Ba<sub>2</sub>Pd<sub>4</sub>SbS<sub>7</sub> (No. 8) (small pair separation) was studied in HISS, where its calculated maximum gap around the Fermi energy equals 0.654 eV and its calculated highest occupied to lowest unoccupied eigenvalue gap equals 0.654 eV.

Within DFT (PBEsol), Ba<sub>4</sub>Sr<sub>4</sub>Ca<sub>5</sub> (No. 87) (remark: without LO-TO splitting) is found to have a highest-frequency Γ mode without LO–TO splitting of 124 cm⁻¹.